Computed values

compound  symmetry  case  functional  formation energy E_f [eV]
Pb2SeTe  I41/amd  neutral Se-on-Pb antisite, 32-atom cell, from the pure elements  DFT (r2SCAN)  2.33